Co2InSnO6 (R3), at 300 K; r2SCAN+U; lattice thermal conductivity 14 W/m·K; isotopically pure lattice thermal conductivity 14 W/m·K; κ<sub>L</sub> at 100 nm grain size 6.6 W/m·K; lattice component of thermal diffusivity 4.7 mm²/s; C<sub>V</sub> per unit volume 2.87 MJ/(m³ K); anharmonic phonon line width in % of frequency (heat-capacity-weighted average) 1.2
orthorhombic PdBaO<sub>2</sub> (Cmcm), at 600 K; r²SCAN; lattice thermal conductivity 3.5 W/m·K; isotopically pure lattice thermal conductivity 3.5 W/m·K; κ<sub>L</sub> at 100 nm grain size 2.8 W/m·K; lattice component of thermal diffusivity 1.7 mm²/s; C<sub>V</sub> per unit volume 2.08 MJ/(m³ K); anharmonic phonon line width in % of frequency (heat-capacity-weighted average) 5.1